Simulation summary

ordered Na0.5Li0.5S (space group P3m1) ((0001) biaxial strain, ε = +0.5%) was studied in PET-OMat-S (machine-learned potential), where its strain energy Es equals 0.241 meV per atom and its mean in-plane stress (negative in compression) equals 0.379 GPa.